Computed values

InGaZnO$_{4}$ in the amorphous phase, Zn atom (with a share of the trapped electrons; neighbours O at 1.99, 2.02, 2.04 and 2.19 Å; nearest metal In at 2.73 Å; 2.15 Å from the defect) at an O vacancy (charge 0; the missing O was bonded to 2 In, 1 Ga and 1 Zn; nearest metals In at 2.1 Å, Zn at 2.2 Å, In at 2.3 Å, Ga at 2.4 Å and Zn at 3.3 Å) by LAK on r2SCAN geometries (remark: such values missed their lab check; a learned potential made the glass) → QCC C_Q for Zn-67 9.5 MHz, quadrupole asymmetry parameter η 0.19